First-principles data

(0 0 1) Cu2Al2Te3S surface in C2, terminated by Te over Al, from the bulk band edges | r2SCAN+rVV10 | electron affinity: 3.75 eV